Simulation summary

[LAK on r²SCAN geometries] a-In–Ga–Zn–O with cation ratio In:Ga:Zn = 1:2:1, O atom (of a hydroxyl; neighbours Zn at 1.93 Å (which has 6 O), Zn at 2.02 Å (5 O); H at 0.967 Å; 0.97 Å from the defect) at interstitial H (charge -1; as a hydroxyl; nearest metals Zn at 2.3 Å, Zn at 2.4 Å, Zn at 2.6 Å, Ga at 2.8 Å and Ga at 3.5 Å) (remark: such values missed their lab check; a learned potential made the glass; metals trap two of the electrons, and in HSE06 such forms are almost never as stable as charge +1; includes a lasting rearrangement of the glass): ¹⁷O NMR quadrupolar coupling parameter C_Q = -7.79 MHz, η (EFG) = 0.62
[RPBE on r²SCAN geometries] Mo₂N (I4₁/amd), Sbᵢ (remark: not checked against measurements; the host's order may not be its lowest; the perfect host can distort, which makes this less sure): dissolution energy of Sb, referenced to bulk Sb = 6.86 eV
[r2SCAN] amorphous InGaZnO₄ cooled from the melt at 3 K/ps, Ga atom (bonded to 5 O; 3.00 Å from the defect) at an O vacancy holding one H (charge -1; as H on metal; the missing O was bonded to 2 Ga and 2 Zn; nearest metals Ga at 1.6 Å, Zn at 1.7 Å, Zn at 2.0 Å, Ga at 2.5 Å and Zn at 3.4 Å) (remark: such values missed their lab check; a learned potential made the glass; it may ionize in a larger cell; metals trap two of the electrons, and in HSE06 such forms are almost never as stable as charge +1): C_Q (e²qQ/h) of ⁷¹Ga = -15.7 MHz, η (EFG) = 0.65
[rev-vdW-DF2 with HSE06 band edges] Al7BN8 (Cm), Sc on B's site, an ordered alloy, with the pure elements as reservoirs (remark: not converged with the cell's size; not checked against measurements): energy of defect formation with the Fermi level at the gap centre = -2.70 eV, defect charge state q (EF at midgap) = 0.00 e
[optB86b-vdW on r²SCAN geometries] Ta₄N₅ (I4/m), interstitial Pt diffusion (remark: not checked against measurements): migration energy along [001] = 4.43 eV, upper limit on the migration energy for diffusion in all three dimensions = 4.45 eV, highest saddle-point energy along the Pt diffusion path relative to bulk Pt = 8.85 eV
[CCSD(T)//ωB97X-D3(BJ)] gas-phase dissociation MnCp(OH) → Mn(OH) + Cp (remark: not checked against measurements): bond dissociation energy D_0 = 3.39 eV
[r2SCAN] extra cobalt atom in a low-density model of amorphous SiO₂, charge 0, mean over cells' lowest sites (remark: this method missed its lab check; the glass is a bond-switching model): NN distance around Co = 1.75 Å
[PBEsol on rescaled r²SCAN geometries] Rh (Fm-3m), unsupported Ø 1.67 nm nanowire with [110] axial orientation, made, 43 atoms per repeat, 300 K, current along the wire (remark: not checked against measurements; functionals differ widely on its moments): ballistic conductance Gb = 44.1 G₀, Sharvin conductance per unit cross section GSh/A = 1.57 ×10¹⁵ S/m², ballistic conductance per unit area normalised by its bulk value = 0.676, fraction of bulk conductivity at the same constant scattering time = 0.391
[PBEsol] Q³ α-cristobalite SiO₂(101) surface (4.9 SiOH nm⁻²), band of the bend of OH bonded to Si (mixed with the motion of the slab's own bonds; one mode per cell) at the reacting site before the step O-HfCl3* + H2 → O-HfHCl2* + HCl (earlier: HfCl4 binds at O-H and loses Cl as HCl), 1.6 nm² cell (remark: not checked against measurements; less sure, as it couples to atoms that were held): absolute IR intensity A per cell (E-field perpendicular to the surface) = 41 km/mol
[r2SCAN] a-In–Ga–Zn–O with cation ratio In:Ga:Zn = 1:4:1, O atom (bonded to 3 Ga; 3.12 Å from the defect) at an O vacancy (charge 0; the missing O was bonded to 1 In and 3 Ga; nearest metals Ga at 1.5 Å, Ga at 2.0 Å, Ga at 2.4 Å, In at 2.5 Å and Ga at 3.2 Å) (remark: not checked against measurements; a learned potential made the glass; with the core hole its sign may differ): initial-state O 1s binding energy relative to the average for oxygen in the defect-free film = -0.02 eV, O 1s binding energy shift without final-state effects, relative to the same atom in the absence of the defect = 0.07 eV
[RPBE//rev-vdW-DF2] CH₃OH* → CH₃* + OH* on CO/Ru(0001) (CO precoverage = 5.9 nm⁻²), 1.02 nm² cell (remark: not checked against measurements): ΔE of reaction with adsorbates at infinite separation = -0.38 eV
[r²SCAN on HSE06 geometries] rutile SnO2 (P42/mnm), S on O's site, charge +1, spin 1/2, about C2v symmetry (remark: this charge is never the stable one): total oxygen spin population = 0.33 electrons, total sulfur spin population = 0.69 electrons, total tin spin population = -0.02 electrons
[PBE0-D3(BJ)//ωB97X-D3(BJ)] the reactant complex of the gas-phase oxidative addition Pt(CH3)2(CO) + HBr → PtH(CH3)2Br(CO), singlet (remark: not checked against measurements): enthalpy minus the summed enthalpies of the isolated reactants, all at 298 K = -48.5 kJ mol⁻¹
[optB86b-vdW on r²SCAN geometries] W₂C (P-31m), solute Sc atoms, rich limits set by the pure elements or spontaneous vacancies, ignoring other compounds (remark: the same calculation in r2SCAN missed its lab check): equilibrium activation energy Q for diffusion via W vacancies in the W-rich limit, measured from its lowest-energy site = 4.74 eV, equilibrium Ea for W-vacancy-assisted diffusion from the ground-state site, C-rich = 4.66 eV
[DD-RSH-CAM] ordered Ga₀.₁₂₅Al₀.₈₇₅N (Cm), Sc_Ga, an ordered alloy (remark: less sure for a partly filled d or f shell): ε(+1/0) − Ev = 0.32 eV, Ec − ε(+1/0) = 5.66 eV
[DD-RSH-CAM] Pb₂ZrTiO₆ (R3m), Cd_Zr (remark: this charge state isn't settled): distance between Cd and its nearest neighbor O in the +2 charge state = 2.11 Å, off-centre displacement of the Cd atom at charge +2 = 0.19 Å, distance between Cd and its nearest neighbor O in the -2 charge state = 2.14 Å, off-centre displacement of the Cd atom at charge -2 = 0.11 Å
[HSE06] monoclinic Ga₂O₃, nearest-neighbor C_O–Ca_Ga pair, charge 0, spin 1/2, on the O site with 3 Ga at a mean 1.91 Å and the Ga site with 6 O at a mean 2.00 Å, about C1 symmetry, nucleus: Ga with 6 O at 1.90 to 2.08 Å, 4.45 Å from the atom with the most spin (remark: the isotropic part lacks core polarization): principal value of A(⁶⁹Ga) closest to zero = 19.3 MHz, intermediate-magnitude principal value of the ⁶⁹Ga hyperfine tensor = 19.4 MHz, ⁶⁹Ga principal hyperfine coupling constant (largest in magnitude) = 23.3 MHz
[r²SCAN ΔSCF on r²SCAN+rVV10 geometries] hydroxyl-covered monoclinic HfO₂(001) with a bridging OH density of 7.6 × 10¹⁴ cm⁻², C atom (in CHO2; bonded to H and 2 O) of reacted HCOOH (split into CHO2 (on Hf) and H (on O)), coverage 0.95 per nm² (remark: not checked against measurements; other products may be lower; less sure, as electrons probably drifted into a level that the hole pulls down): C 1s XPS peak shift on the binding-energy scale (zero at C bonded to H and 2 O in gas-phase HCOOH) = -2.06 eV, screening-induced part of the C 1s core-level shift relative to the C bonded to H and 2 O in free HCOOH molecules = -1.88 eV
[PBE0-D3(BJ)//ωB97X-D3(BJ)] the gas-phase ligand exchange MoO2(acac)2 + SiH3N(CH3)2 → MoO2(N(CH3)2)(acac) + SiH3OC(CH3)(CHC(CH3)(O)), acac: acetylacetonate (remark: not checked against measurements): H(TS) − ΣH(isolated starting reactants) at 298 K for step 1 of 2 on the singlet path = 78.1 kJ mol⁻¹
[rev-vdW-DF2] N(CH₃)₂ adsorbate on RuSi(110) in the CsCl structure, terminated by both Ru and Si, carrying 6.2 preadsorbed C per nm², 0.97 nm² cell (remark: the surface itself rearranges; may include a further rebuilding of the surface): net charge of the adsorbed species by Bader analysis = -0.72 e, work function shift upon adsorption = -0.56 eV, harmonic ν_max of the adsorbate = 3013 cm⁻¹
[PBEsol] zinc-blende InP (F-43m), interstitial Ar, in the lowest form on its migration path (remark: a rival form or path lies close; the same calculation in r2SCAN missed its lab check): diagonal component of the isotropic elastic dipole tensor, P11 = P22 = P33 (charge state 0, positive for lattice expansion) = 10.2 eV
[DD-PBE0 on HSE06 geometries] Ge, nearest-neighbor As_Ge–V_Ge pair, at the measured lattice, charge -2, spin 1/2, about Cs symmetry, nucleus: Ge with 4 Ge at 2.45 to 2.46 Å, 4.31 Å from the atom with the most spin, mean of 2 alike (remark: probably depends on the cell's size; sensitive to the k-mesh): spin density integrated over the atom's Voronoi cell = 0.016 electrons
[binary-encounter-Bethe (BEB) theory on G0W0 levels//ωB97X-D3(BJ)] gaseous Se(SiH3)2, name: bis(silyl)selenium (remark: not checked against measurements): total electron ionization cross section at 70 eV = 13.6 Å², total electron ionization cross section at 100 eV = 12.5 Å², total electron ionization cross section at 200 eV = 9.11 Å², total electron ionization cross section at 500 eV = 4.99 Å², total electron ionization cross section at 1000 eV = 2.94 Å²
[r²SCAN-D4/SMD//B3LYP-D4] Si-Ge bond oxidation of the SiGe model cluster Si(GeH₃)₂(OH)-GeH₃ by aqueous peroxyacetic acid/HF, 3 further explicit waters, etchant at 1 mol/L, its parts already together, multistep oxidation (remark: this method missed its lab check; ωB97M-V's barriers for Ge and SiGe are far above those from measured etch rates): ΔG‡(25 °C, largest rise from reactants or any earlier minimum) = 65.5 kJ mol⁻¹, log10(k_Eyring/s⁻¹) per bond at 25 °C with 1 mol/L pre-associated etchant = 1.3